Calculated properties

Calculations on the PtGeSe (010)/ZnTe (100) interface with r2SCAN+rVV10 with HSE06 band edges yield a valence offset (film less substrate) of -0.156 eV and a conduction offset (film less substrate) of -1.29 eV.

Calculations on the BaTiF₆ (011̄2)/Al₂TiO₅ (010) interface with r2SCAN+rVV10 with HSE06 band edges yield a valence offset (film less substrate) of -2.73 eV and a conduction offset (film less substrate) of -0.812 eV.

With r2SCAN+rVV10 with HSE06 band edges, we obtain for the RbGeI₃ (110)/WSe₂ (0001) interface a valence offset (film less substrate) of 0.190 eV and a conduction offset (film less substrate) of -0.868 eV.

With r2SCAN+rVV10 with HSE06 band edges, we obtain for F-43m ScNiBi(110) on I-42d CuInS2(110) a valence offset (film less substrate) of 0.945 eV and a conduction offset (film less substrate) of -0.0386 eV.

Calculations on the InGaO₃ (101̄0)/SrZnO₂ (001) interface, fit 3 with r2SCAN+rVV10 with HSE06 band edges yield a valence offset (film less substrate) of -0.427 eV and a conduction offset (film less substrate) of -0.985 eV.

With r2SCAN+rVV10 with HSE06 band edges, we obtain for P42/m La2Pd2O5(110) on P42/mnm NiF2(101) a valence offset (film less substrate) of 2.43 eV and a conduction offset (film less substrate) of -0.702 eV.

With r2SCAN+rVV10 with HSE06 band edges, we obtain for the RbCl (110)/CaZn₂P₂ (101̄1) interface a valence offset (film less substrate) of -4.13 eV and a conduction offset (film less substrate) of 0.669 eV.

Calculations on Pnma MoO3(100) on Fm-3m KF(100) with r2SCAN+rVV10 with HSE06 band edges yield a valence offset (film less substrate) of -1.09 eV and a conduction offset (film less substrate) of -6.28 eV.

With r2SCAN+rVV10 with HSE06 band edges, we obtain for the SrGeTeO₆ (112̄0)/GaAs (100) interface a valence offset (film less substrate) of -3.32 eV and a conduction offset (film less substrate) of 0.616 eV.

Calculations on P6/mmm Li3N(10-10) on I41/a BaWO4(112) with r2SCAN+rVV10 with HSE06 band edges yield a valence offset (film less substrate) of 4.22 eV and a conduction offset (film less substrate) of 0.00896 eV.

Calculations on the CdZnTe₂ (001) [zincblende (100)]/Cu₂HgSiTe₄ (001) interface with r2SCAN+rVV10 with HSE06 band edges yield a valence offset (film less substrate) of 0.202 eV and a conduction offset (film less substrate) of 1.04 eV.

With r2SCAN+rVV10 with HSE06 band edges, we obtain for the Cs₂P₃ (111)/YF₃ (010) interface a valence offset (film less substrate) of 7.51 eV and a conduction offset (film less substrate) of -1.41 eV.

With r2SCAN+rVV10 with HSE06 band edges, we obtain for the BaMg₂As₂ (0001)/Ge (111) interface a valence offset (film less substrate) of -0.822 eV and a conduction offset (film less substrate) of 0.0803 eV.

Calculations on the V₂O₅ (001)/hexagonal MoS₂ (0001) interface with r2SCAN+rVV10 with HSE06 band edges yield a valence offset (film less substrate) of -2.29 eV and a conduction offset (film less substrate) of -0.904 eV.

Calculations on the HfSiO₄ (101)/HgCdTe₂ (100) [zincblende (110)] interface with r2SCAN+rVV10 with HSE06 band edges yield a valence offset (film less substrate) of -3.08 eV and a conduction offset (film less substrate) of 3.77 eV.

With r2SCAN+rVV10 with HSE06 band edges, we obtain for the YPO₄ (100)/MoSe₂ (0001) interface a valence offset (film less substrate) of -3.47 eV and a conduction offset (film less substrate) of 3.00 eV.

With r2SCAN+rVV10 with HSE06 band edges, we obtain for the BaO (100)/BaMgF₄ (010) interface a valence offset (film less substrate) of 5.17 eV and a conduction offset (film less substrate) of -1.06 eV.

With r2SCAN+rVV10 with HSE06 band edges, we obtain for the La₂Si₂O₇ (011)/tetragonal BaTiO₃ (110) interface a valence offset (film less substrate) of -0.817 eV and a conduction offset (film less substrate) of 2.85 eV.

Calculations on the CaAgP (101̄0)/InP (111)B interface with r2SCAN+rVV10 with HSE06 band edges yield a valence offset (film less substrate) of 1.19 eV and a conduction offset (film less substrate) of -0.0536 eV.

Calculations on the Na₃OCl (100)/AlInP₂ (100) [zincblende (110)] interface, fit 2 with r2SCAN+rVV10 with HSE06 band edges yield a valence offset (film less substrate) of -1.01 eV and a conduction offset (film less substrate) of 0.468 eV.

With r2SCAN+rVV10 with HSE06 band edges, we obtain for Fm-3m PrN(100) on I-42d CuAlS2(101) (remark: 4f levels left out) a valence offset (film less substrate) of 1.80 eV and a conduction offset (film less substrate) of -0.917 eV.

Calculations on the CaO (100)/MgSiN₂ (100) interface with r2SCAN+rVV10 with HSE06 band edges yield a valence offset (film less substrate) of -1.16 eV and a conduction offset (film less substrate) of -1.44 eV.

Calculations on I-43d Bi4Ge3O12(110) on Ia-3 In2O3(110) with r2SCAN+rVV10 with HSE06 band edges yield a valence offset (film less substrate) of 0.668 eV and a conduction offset (film less substrate) of 2.65 eV.

Calculations on the PbBrF (001)/Ca₄Sb₂O (001) interface with r2SCAN+rVV10 with HSE06 band edges yield a valence offset (film less substrate) of -2.94 eV and a conduction offset (film less substrate) of -1.04 eV.